DFT results

FeNi2 (space group C2/m, monoclinic) by r²SCAN → average volume of iron atoms by Bader partitioning 10.6 Å3, average volume of nickel atoms by Bader partitioning 11.2 Å3